Simulation summary

r²SCAN+U predicts that rhombohedral In2MnGeO6 (R3) has an n-type DOS effective mass of 0.25 m_0, a conduction band effective density of states N_c at 300 K of 3.1e+18 cm⁻³, an energy of the next same-spin conduction band above the lowest conduction band of 3.19 eV, an effective mass (holes) of 5.3 m_0, a valence-band density-of-states effective mass of 6.7 m_0 and an effective density of states for holes at T = 300 K of 4.4e+20 cm⁻³.

DFT-r2SCAN gives Ba5Ga2Sb (I4/mcm) a mean Ba Bader volume of 35.4 Å^3, a mean Ga Bader volume of 43.0 Å^3 and a mean Sb Bader volume of 59.6 Å^3.

r²SCAN shifted to the HSE06 gap predicts that Hf2ZrAu4Sn4 (I-42m) has a calculated onset–gap separation (E_onset − E_gap) of 0.68 eV, a direct optical absorption onset E_onset at 10 μm⁻¹ of 1.61 eV, a direct optical absorption coefficient α at λ = 589 nm of 67 per μm and an ideal solar conversion efficiency of a 0.5 micron thick PV cell without phonon-assisted absorption of 11.1 %.

r²SCAN+rVV10 shifted to the HSE06 gap gives Ba3Si2P4 (C2/c) a refractive index for 589 nm light polarised parallel to the b-axis of 3.64, a refractive index at 589 nm normal to the bc plane of 3.51 and a real part of the refractive index for E ∥ c at 589 nm of 3.99.

DFT-r2SCAN gives Ba2InSn7 (P-4m2) an intensity reflection coefficient at 450 nm of 65 %, an intensity reflection coefficient at 550 nm of 62 %, an intensity reflection coefficient at 633 nm of 60 % and an intensity reflection coefficient at 650 nm of 60 %.

DFT-r2SCAN gives orthorhombic MgLa12Ge5 (Immm) a number of 4p electrons per germanium atom in filled states of 2.8 and an occupied Ge 4p band centre relative to E_F of -2.12 eV.

r²SCAN+rVV10 predicts that CaAu2F12 (C2) has an average Ca Bader charge of 1.72 e, an average Au Bader charge of 2.21 e and an average F Bader charge of -0.51 e.

DFT-r2SCAN gives tetragonal Al2Pt2Pd (P4/mbm) a Pt–Al nearest-neighbor distance of 2.51 Å and a Pd–Al nearest-neighbor distance of 2.75 Å.

DFT-r2SCAN gives cubic AlCoVLi (F-43m) a CBM effective mass of 0.65 m_0.

DFT-r2SCAN predicts that LuHfH4 (P4/mmm) has a partial DOS of Lu 5d states at E_F per eV and Lu atom of 0.32, a partial DOS of Lu 4f states at E_F per eV and Lu atom of 0.001, a partial DOS of Hf 5d states at E_F per eV and Hf atom of 0.36 and a partial DOS of H 1s states at E_F per eV and H atom of 0.002.

DFT-r2SCAN predicts that CoNi15Zn4 (P4/mmm) has a μ_0M of 0.54 T and a spin polarization of the density of states at the Fermi level of -55 %.

DFT-r2SCAN gives tetragonal Ru8La3P8 (P4/mmm) a volume per atom of 18.4 Å³/atom.